| formula | space group | case | functional | remark | result |
|---|---|---|---|---|---|
| rock salt-type Al<sub>0.83</sub>Sc<sub>0.17</sub>N:Y (2.08% of cations) | - | stress-free, one quasi-random Al39Sc8YN48 cell | DFT-PBEsol | the same calculation in HSE06 missed its lab check | calculated energy band gap (counting any defect levels) 1.77 eV |
| α-AlF3 | R-3c | Ta on Al's site | r2SCAN with HSE06 band edges | spin-orbit coupling matters here, and is left out; less sure for a partly filled d or f shell; the host's gap may be too narrow | transition level ε(+1/0) measured from the VBM 6.99 eV; donor ionization energy (+1/0) 3.53 eV; acceptor ionization energy (0/−1) 9.21 eV; transition level ε(0/−1) measured down from the CBM 1.30 eV |
| RhAl | Pm-3m | freestanding [100]-oriented nanowire, 0.58 nm in diameter,, 6 atoms per repeat, as Al3Rh3, 300 K, current along the wire | PBEsol + non-self-consistent spin-orbit coupling on rescaled r2SCAN geometries | not checked against measurements | conductance in the ballistic limit (Fermi energy shifted by -0.2 eV) 3.82 G₀; conductance in the ballistic limit (Fermi energy shifted by -0.1 eV) 3.10 G₀; conductance in the ballistic limit (Fermi energy shifted by +0.1 eV) 3.73 G₀; conductance in the ballistic limit (Fermi energy shifted by +0.2 eV) 3.07 G₀ |
| glassy TiO<sub>2</sub> | - | reaction Ti-O + H2O → Ti-OH + H-O of one molecule with one Ti-O bond, at one 1.88 Å bond picked for a low transition state, with the attacked Ti bonded to 5 O, and the leaving O to 3 Ti at angles of 101° and 127° to the bond | transition-state theory on r2SCAN+rVV10 | not checked against measurements; a learned potential made the glass; other bonds change too; the attacked bond doesn't fully break; no tunnelling or back reaction | lg A at 25 °C (prefactor A in s⁻¹, incl. ZPVE contribution) 14.6; lg A at 400 °C (prefactor A in s⁻¹, incl. ZPVE contribution) 13.6; lg A at 900 °C (prefactor A in s⁻¹, incl. ZPVE contribution) 13.3 |
| bare Si(001)-(2×1) surface with rebonded SB steps | - | reaction SiHCl3(g) → SiCl3* + H* (dissociative adsorption) at the two atoms of the upper terrace's last dimer (bare Si and bare Si), 4.73 nm² cell | transition-state theory on rev-vdW-DF2//r2SCAN+rVV10 | r2SCAN+rVV10 missed its lab check on barriers; the steps were kept buckled, though a level form with spins is lower in some methods | log10 of the number of barrier crossings per second per free site from the gas at 1 Torr, 400 °C 0.5; log10 of the number of barrier crossings per second per free site from the gas at 1 Torr, 600 °C 0.7; log10 of the number of barrier crossings per second per free site from the gas at 1 Torr, 800 °C 0.9; log10 of the number of barrier crossings per second per free site from the gas at 1 Torr, 1000 °C 1.1; lg(k/s⁻¹), adsorbed state → TS, at 400 °C 8.5; lg(k/s⁻¹), adsorbed state → TS, at 600 °C 9.3 |
| the reaction CH2N* → HCN* + H* on Co(0001) | - | - | optB88-vdW//rev-vdW-DF2 | the same calculation in rev-vdW-DF2 missed its lab check | E<sub>TS</sub> − E<sub>IS</sub>, with the adsorbed reactant as initial state 0.90 eV |
| β-phase Si<sub>3</sub>N<sub>4</sub> (0001) surface with areal densities of 6.0 NH<sub>2</sub>/nm² and 6.0 NH/nm² | - | band of the antisymmetric N-H stretch of weakly hydrogen-bonded NH2 bonded to Si (4 modes per cell) at the reacting site before the step N-H* + Hf(MeCp)2Me(OMe) → N-Hf(MeCp)2(OMe)* + CH4, 1.5 nm² cell | DFT-PBEsol | such values missed their lab check in r2SCAN+rVV10 | intensity-weighted mean harmonic frequency 3509 cm^-1 |
| α-Al<sub>2</sub>O<sub>3</sub>(0001) (hydroxylated, bridging OH: 15.3 nm⁻²) | - | band of the antisymmetric C-H stretch of CH3 bonded to C (4 modes per cell) at the reacting site after the step O-H* + Hf(MeCp)2Me(OMe) → O-Hf(MeCp)2(OMe)* + CH4, 1.4 nm² cell | DFT-PBEsol | not checked against measurements; the product may have lower forms | absolute IR intensity A per cell (E-field perpendicular to the surface) 17 km/mol |